formula; symmetry; case; theory; electron affinity [eV]
Ba2Ta2O7; C2/m; (110) surface, 6.2 Å film; MGGAC; 1.7
AgZn2AlSe4; I-42m, tetragonal; (100) face, 14.4 Å thin film; r2SCAN meta-GGA; 4.6
NbPo2H; R3m, rhombohedral; 2D slab, thickness of 3 layers; rev-vdW-DF2; 3.7
MgAg2TiS4; I-4, tetragonal; (100) face, 14.1 Å thin film; r2SCAN meta-GGA; 4.8
Sr2TaN3; C2/c; (001) surface, 18.7 Å film; r²SCAN+SOC; 1.9
Fr2ScInCl6; Fm-3m, cubic; (110) face, 15.4 Å thin film; MS0; 2.7
K2UO4; I4/mmm, tetragonal; (001) face, 13.2 Å thin film; r²SCAN+D3(BJ)-ATM; 1.9
AcZnPO; P4/nmm, tetragonal; (100) face, 6.1 Å thin film; mBEEF; 2.9
Ca2V2O7; C2/m, monoclinic; (110) face, 5.6 Å thin film; HISS; 2.8
Cs2SnCl2I2; I4/mmm; (100) surface, 8.3 Å film; r2SCAN meta-GGA; 2.7
NaLiBe2As2; P-3m1, trigonal; (11-20) face, 3.8 Å thin film; r2SCAN meta-GGA; 2.2
Ti2TeSe6; C2/m, monoclinic; 2D slab, thickness 1 layer; r²SCAN+D3(BJ); 5.2
AgBi2S3Cl; P21/m, monoclinic; (010) face, 7.9 Å thin film; LAK; 4.1
Cd3Zn2Se2Te3; Imm2, orthorhombic; (100) face, 8.7 Å thin film; HISS; 3.6
AlB2P2As; I-4m2, tetragonal; (100) face, 3.4 Å thin film; MVS; 3.7
UPb2TeO8; P21/c, monoclinic; (001) face, 7.9 Å thin film; DFT (PBEsol); 4.1